First-principles data

Compound	Space group	Case	Functional	Result	lab value
rhombohedral FeCo<sub>5</sub>Al<sub>4</sub>	R-3m, No. 166	double counting: fixed, bands: r2scan, kelvin: 600	r2SCAN+DMFT at 600 K with a fixed double counting	relative change in resistivity for a tenfold reduction in the assumed scattering rate 26 %; paramagnetic PF (DMFT, 600 K) 3.6 μW/(cm K²); paramagnetic DMFT electronic thermal conductivity at 600 K 7.7 W/(m K)	-
NaBaNb2O6	P4/mmm	-	linear response in r2SCAN	EPC constant λ 0.22	-
tetragonal Cr<sub>2</sub>Mn<sub>3</sub>Ga	P4/mmm, No. 123	(102) surface plane	r2SCAN	specific surface energy 1.57 J/m²	-
orthorhombic Cs<sub>2</sub>AuHg	Amm2, No. 38	-	r2SCAN	bulk elastic modulus 11 GPa	-
cubic chromium monosilicide (CrSi)	P2<sub>1</sub>3, No. 198	-	PBEsol	E<sub>f</sub> -0.37 eV atom⁻¹	formation enthalpy -15 kcal/mol, or -0.325 eV/atom (298 K)
tetragonal Ge<sub>5</sub>Te<sub>4</sub>Se	I4/mmm, No. 139	-	r2SCAN+rVV10, harmonic	DFT (r2SCAN) frequency of the lowest-lying period-doubling lattice mode (imaginary taken as negative) -113 1/cm; highest Γ-point phonon frequency without LO-TO splitting (r2SCAN) 159 1/cm; lowest optical phonon frequency ω<sub>opt</sub>(Γ) in r2SCAN (< 0 if imaginary) -118 1/cm; upper limit of the r2SCAN phonon spectrum 177 1/cm; frequency of the most unstable phonon mode from r2SCAN (negative, or 0 if all modes are stable) -118 1/cm	-
rhombohedral NaSn<sub>2</sub>P<sub>2</sub>	R-3m, No. 166	-	G0W0 from r2SCAN	excited-electron lifetime at 2 eV from one-shot GW 9.3 fs; G0W0 electron inelastic mean free path at 2 eV 4.4 nm; G0W0 electron inelastic mean free path at 5 eV 1.6 nm; G0W0 hole lifetime at 2 eV 3.7 fs; inelastic scattering length of holes at 2 eV in the G0W0 approximation 1.8 nm	-
triclinic V<sub>3</sub>O<sub>6</sub>(AsO<sub>4</sub>)	P-1, No. 2	-	r2SCAN+U with the gap of HSE06, with independent particles	imaginary part of the film's refractive index at 365 nm 0.00; n<sub>film</sub>(365 nm) 2.30	-
tetragonal In<sub>2</sub>TeS<sub>4</sub>	I4/m, No. 87	-	r2SCAN+rVV10	mass density 4.51 g cm⁻³; formation energy with respect to competing phases 48 meV/atom; cohesive energy of the solid 3.38 eV atom⁻¹	-
orthorhombic Ta<sub>2</sub>Pd<sub>3</sub>Se<sub>8</sub>	Pbam, No. 55	(010) surface plane	r2SCAN+rVV10	specific surface energy 0.39 J/m²	-
orthorhombic Y<sub>3</sub>FeO<sub>6</sub>	Cmc2<sub>1</sub>, No. 36	-	r2SCAN+U	maximum local moment m<sub>max</sub> 3.73 μ_B; magnetization 0.44 T; energy of the lowest non-ferromagnetic order relative to the ferromagnetic state 1 meV per magnetic atom	-
monoclinic SiPN<sub>3</sub>	P2<sub>1</sub>, No. 4	-	r2SCAN	mass density 3.00 g cm⁻³; formation energy with respect to competing phases 10 meV/atom; cohesive energy of the solid 5.30 eV atom⁻¹	-